Task: estimate the ωB97M-V//ωB97X-D3(BJ) result for the gas-phase dissociative electron attachment e⁻ + AcOEt → OEt⁻ + CH3CO (parent molecule: ethyl acetate) (remark: not checked against measurements).
Answer: thermodynamic threshold energy at 0 K 2.62 eV

Task: estimate the HSE06 ΔSCF on r2SCAN geometries result for an O atom (of a hydroxyl; neighbours Ga at 1.93 Å (which has 4 O), In at 2.22 Å (5 O); H at 0.974 Å; 0.97 Å from the defect) at interstitial H (charge -1; as a hydroxyl; nearest metals In at 2.6 Å, Ga at 2.6 Å, Ga at 3.1 Å, In at 3.3 Å and Ga at 3.4 Å) in low-density amorphous structure of InGaZnO4 at 5.53 grams per cubic centimetre (remark: a learned potential made the glass; metals trap two of the electrons, and in HSE06 such forms are almost never as stable as charge +1; without the cell's charged background, about 0.2 eV higher per unit of positive charge).
Answer: ΔEB(O 1s) with respect to the pristine-film O average 2.09 eV

Task: estimate the optB88-vdW//rev-vdW-DF2 result for the reaction MoO2Cl2* + Al* → MoO2Cl* + AlCl* on Mo(110) (remark: this method puts whole depositions too far uphill).
Answer: ΔrE for separately adsorbed species -0.10 eV

Task: estimate the r2SCAN+rVV10 result for the etch step *RhBr + *Br → RhBr2(g) (the Rh is an adatom, and takes Br from the terrace) on (111) surface of rhodium carrying 1.0 Br per nm² on the terrace (surface unit cell of 0.99 nm²) (remark: r2SCAN+rVV10's magnetism here may be an artefact; the saddle may be that of another motion).
Answer: interatomic Rh-Br distance in the activated complex (bond made by the reaction) 3.78 Å, Rh–Br distance at the saddle point, shorter of two bonds broken by the reaction 2.55 Å, r‡(Rh-Br), longer of two cleaved bonds 2.57 Å and lower limit of the imaginary vibrational frequency at the transition state 37 cm⁻¹